1. HfMn3 (P3m1, no. 156), non-spin-polarized: r2SCAN compression modulus 223 GPa
2. WRh (Pmma, no. 51): r2SCAN compression modulus 314 GPa
3. Co3Ga4(PO4)6 (P-1): r2SCAN+U compression modulus 126 GPa
4. Mg2CoGa3 (Cmcm, no. 63): r2SCAN compression modulus 82 GPa
5. Y6MgSi2S14 (P3, no. 143): r2SCAN compression modulus 72 GPa
6. Sr2CaTeO6 (P21/c, no. 14): r2SCAN compression modulus 121 GPa
7. Nb3Te (Pm-3n): LDA compression modulus 192 GPa
8. Ti5Rh6Al (Immm, no. 71): LDA compression modulus 226 GPa
9. spinel Lu2MgS4: r2SCAN compression modulus 70 GPa
10. ZrRh7 (Fm-3m, no. 225): r2SCAN compression modulus 252 GPa
11. Cd2ZnO3 (Imm2, no. 44): r2SCAN compression modulus 119 GPa
12. PrZnAl (C2/m, no. 12): r2SCAN compression modulus 62 GPa